First-principles data

formula  case  functional  remark  result
amorphous Ga-Zn-O with Ga:Zn = 1:2  Ga atom (neighbours O at 1.86, 1.88 and 1.94 Å; nearest metal Zn at 3.17 Å; 1.72 Å from the defect) with the most spin in its sphere at an O vacancy (charge +1; the missing O was bonded to 2 Ga and 2 Zn; nearest metals Ga at 1.7 Å, Zn at 2.4 Å, Zn at 2.7 Å, Ga at 2.9 Å and Zn at 3.3 Å)  LAK on r2SCAN geometries  not checked against measurements; a learned potential made the glass; it may ionize in a larger cell; the isotropic part lacks core polarization; this form is never the stable one in HSE06  isotropic ⁶⁹Ga hyperfine coupling 3832 MHz; principal ⁶⁹Ga hyperfine value (smallest in size) 3753 MHz; principal ⁶⁹Ga hyperfine value (middle in size) 3755 MHz; principal ⁶⁹Ga hyperfine value (largest in size) 3987 MHz
B1 TiC  F_{i}, in the lowest-energy configuration along its migration path  DFT-PBEsol  a rival form or path lies close; not checked against measurements  relaxation volume 10.3 Å³
the gas-phase dissociative ionization e⁻ + Ta(CH2Ph)Cl4 → Ta(CH2Ph)Cl3 + Cl⁺ + 2 e⁻  -  B2GP-PLYP-D3(BJ)//ωB97X-D3(BJ)  not checked against measurements  thermochemical threshold energy at 0 K 16.79 eV
H-passivated Si(100)-2×1 with each dimer atom bonded to one H  reaction Si-H* + B2H6 → Si-B2H5* + H2, 1.18 nm² slab cell, gas phase at 10 Pa  transition-state theory on optB88-vdW//r2SCAN+rVV10  r2SCAN+rVV10 missed its lab check on sticking probabilities; a lower path may exist; other bonds change too  Arrhenius activation energy of the reaction from the adsorbed state (250 °C) 1.44 eV; log10 of the rate constant of the reaction from the adsorbed state in s⁻¹ (250 °C) -1.3; log10 of the reverse rate constant in s⁻¹ (250 °C) 11.6; log10 of the reaction probability per collision (250 °C) -14.2
hexagonal La2O3  Sb_{La}, ground-state configuration in each charge state  hybrid DFT (HSE06)  not checked against measurements  lowest principal value of the elastic dipole (positive if it expands the crystal) (charge +2, Fermi level at the valence band top) -4.6 eV; middle principal value of the elastic dipole (positive if it expands the crystal) (charge +2, Fermi level at the valence band top) -4.4 eV; highest principal value of the elastic dipole (positive if it expands the crystal) (charge +2, Fermi level at the valence band top) 4.7 eV
a-InGaZnO (In:Ga:Zn = 2:2:1)  In atom (bonded to 5 O; to 6 O without the defect; 3.06 Å from the defect) at interstitial H (charge +1; as a hydroxyl; nearest metals Ga at 2.4 Å, Ga at 2.4 Å, In at 2.9 Å, In at 3.1 Å and Ga at 3.1 Å)  DFT (r2SCAN)  such values missed their lab check, which had only other elements; a learned potential made the glass  quadrupole coupling C_Q of ¹¹⁵In 164 MHz; field-gradient asymmetry η 0.57
clean Si-Co-Si trilayer-terminated CoSi2(111)  C atom (bonded to 3 H and Si; one of 3 alike) of intact adsorbed SiMe3(NMe2), surface coverage 0.91 nm⁻²  r2SCAN ΔSCF on r2SCAN+rVV10 geometries  its lab check passed, but had no case like this; the hole is probably overscreened in this small cell  core-level C 1s binding energy (from the Fermi level, calibrated to one measured line) 284.32 eV
hydrogenated amorphous silicon carbonitride (SiCN:H) with 39% H (modelled as Si36N22C28H54)  reaction Si-H + H2 → Si-H + H2 of one molecule with one Si-H bond, at one 1.46 Å bond picked for a low product, with the attacked Si bonded to 1 H and 3 N, and the leaving H to 1 Si  r2SCAN+rVV10  the glass is a bond-switching model  zero-point correction to the energy of the molecule beside the bond before it reacts (relative to the free gas and the empty glass) 0.07 eV